Calculated properties

InMe3 adsorbed on hydroxylated α-Al2O3(0001), with 5.1 terminal OH and 5.1 bridging OH per nm², coverage 0.73 per nm², intact by HSE06-D3//r2SCAN+rVV10 (remark: not checked against measurements; partly dissociated, with a bond stretched by over 18%; a bond of the surface opens) => energy of adsorption, negative when adsorption is favorable -1.08 eV
In-Zn-O in the amorphous phase (In:Zn at. ratio 5:1), In atom (bonded to 5 O at 2.04 to 2.29 Å), undefected host, quenched structure no. 7 by r2SCAN with semicore states (remark: such values missed their lab check, which had only other elements; a learned potential made the glass) => nuclear quadrupole interaction constant C_Q(¹¹⁵In) 240 MHz
ferroelectric orthorhombic hafnia, scandium–scandium complex (Sc(Hf)–Sc(Hf)), ground-state structure at each charge state q by r2SCAN (remark: not checked against measurements) => lowest principal value of the force dipole tensor at defect charge q = 0 (positive when it dilates the crystal) -1.8 eV, intermediate eigenvalue of the elastic dipole tensor in charge state 0 (positive for lattice expansion) 7.0 eV, largest principal value of the elastic dipole tensor in charge state 0 (positive for lattice expansion) 10.9 eV
clean (001) surface of tetragonal, β-Mo₂N-structured W₂N, ordered monolayer of the phosphonic acid C18H39O3P (R-PO(OH)2 → RPO3H* + ½ H2, R = octadecyl), packing density 3.64 molecules/nm², 2 per supercell by optB88-vdW on rev-vdW-DF2 geometries (remark: not checked against measurements; the uncoated surface has a lower, rebuilt form) => per-molecule reaction energy ΔEr (from the uncoated surface and gaseous reactant, ΔEr < 0 favorable) -5.62 eV
bare Ir(111), ordered monolayer of the sulfonic acid C8H18O3S (R-SO3H → RSO3* + ½ H2, R = octyl), 4.49 molecules per nm², 2 per cell by BEEF-vdW on rev-vdW-DF2 geometries (remark: not checked against measurements) => work function of the unfunctionalized surface 5.72 eV
Al-on-Zr substitutional defect near the amorphous ZrO₂/amorphous Al₂O₃ heterointerface, at a depth of 1.3 Å in amorphous ZrO₂ from interface 1, 7-fold coordinated by O by r2SCAN (remark: one site in one model; shallow levels aren't counted) => thermodynamically stable charge state with EF at the valence band maximum of amorphous ZrO₂ 2 e, defect charge state with the Fermi level at the conduction band edge of amorphous ZrO₂ -1 e
hydroxylated anatase TiO₂(001) at a terminal OH coverage of 4.7 nm⁻², F atom (bonded to Xe, and to Ti of the surface) of intact adsorbed XeF2, 0.78 nm⁻² coverage by PBEsol ΔSCF on r2SCAN+rVV10 geometries (remark: not checked against measurements; the real surface's full reconstruction is left out; at best metastable, as a reacted form is lower; less sure, as electrons probably drifted into a level that the hole pulls down) => ΔBE(F 1s) vs. F bonded to Xe in XeF₂(g) -0.82 eV
adsorbate-free Si(001)-(2×1) strained biaxially by +3.0% in the surface plane, reaction Sb (adatom) + Si (top layer) → Sb (top layer) + Si (adatom) (an adatom's exchange into the top layer), 2.51 nm² supercell by r2SCAN+rVV10 (remark: not checked against measurements; a bare dimer is flat rather than buckled in some state; a structure isn't fully relaxed; its electronic state is in doubt; on this stretched face a flat dimer may be lower) => reaction energy -0.25 eV
amorphous In-Ga-Zn-O (In:Ga:Zn = 2:1:2), O atom (bonded to 1 In and 2 Ga; 2.79 Å from the defect) at interstitial H (charge -1; as a hydroxyl; nearest metals Ga at 2.3 Å, Ga at 2.5 Å, Ga at 2.6 Å, Zn at 2.6 Å and In at 2.6 Å) by r2SCAN (remark: not checked against measurements; a learned potential made the glass; metals trap two of the electrons, and in HSE06 such forms are almost never as stable as charge +1; includes a lasting rearrangement of the glass; without the cell's charged background, about 0.2 eV higher per unit of positive charge; with the core hole its sign may differ) => O 1s binding energy shift without final-state effects, relative to the O average in the defect-free film -0.09 eV, O 1s binding energy shift in the initial-state approximation, relative to the same atom without the defect -0.15 eV
amorphous SiO2 on amorphous InGaZnO4 (model 2), O atom (bonded to 1 H at 0.97 Å, 1 Si at 1.69 Å and 1 In at 2.25 Å; bonded to the added H; 0.8 Å into the amorphous SiO2 from the interface) at N on O's site with added H (charge +5; spin moment 1 μB; 0.9 Å into the amorphous InGaZnO4 from the interface) in a stack by PBEsol ΔSCF on HSE06 geometries (remark: atoms' shifts narrowly missed their lab check; one small model of the interface; the mean of any spin-split line; includes a wider rearrangement of the stack; an unsure alignment; atoms move off their sites; includes this model's interface dipole) => O 1s chemical shift from the average binding energy in the bulk-like region of the amorphous InGaZnO₄ in the absence of the defect 3.77 eV
CuAu-type In₀.₅Ga₀.₅As, silicon–vacancy complex (Si(In)–v(In)), ordered alloy, lowest-energy configuration for each charge state by HSE06 (remark: not checked against measurements) => relaxation volume for q = -2, EF at the VBM -41.0 Å3, charge-state -2 relaxation volume, Fermi level pinned to the conduction band edge -74.3 Å3, rate of change of the formation energy with equibiaxial tensile strain in (001), charge -2, Fermi level at the top of the valence band 231 meV/%, min ∂E_form/∂ε for uniaxial stress along tetragonal [100], tension positive, minimum taken over orientations, charge state q = -2, εF = VBM 104 meV/%, strain coefficient of the formation energy (tension positive) for uniaxial loading along [100] of the tetragonal cell with free lateral relaxation, most positive over orientations, charge -2, Fermi level at EV 122 meV/%
Cl_O in amorphous In-Ga-Zn-O (In:Ga:Zn = 3:1:1) by r2SCAN (remark: a learned potential made the glass; not checked against measurements; a lower hop is often missed; one hop doesn't show how mobile it is) => site-to-site standard deviation of the lowest single-hop migration barrier of Cl in charge state +1 0.90 eV